- reaction Hdmpd* → dmpd* + H* on Ru(10-11), Hdmpd: 2,4-dimethyl-1,3-pentadiene, dmpd: 2,4-dimethylpentadienyl: rev-vdW-DF2 (remark: this method missed its lab check) E_a from the adsorbed reactant 0.38 eV, transition-state energy referenced to the vapour-phase reactant -2.38 eV
- *Mo(CH₂CHCH₂) → *Mo(CH₂CCH₂) + *H over Mo(321): RPBE//rev-vdW-DF2 E_a from the adsorbed reactant 1.01 eV